crystal; space group; method; result
CuZnSe2; P3m1; DFT-r2SCAN; "interband imaginary permittivity ε″ at 3 eV 0.80; interband imaginary permittivity ε″ at 5 eV 7.7"
KCaBiF6; P-6; r²SCAN shifted to the HSE06 gap; "direct absorption onset at α = 1 μm⁻¹ 7.05 eV; theoretical absorption onset energy minus bandgap 0.09 eV; direct absorption onset at α = 10 μm⁻¹ 7.07 eV; direct contribution to the absorption coefficient at 589 nm 0.00 per μm; ideal PCE at 0.5 μm absorber thickness (direct transitions only) 0.0 %"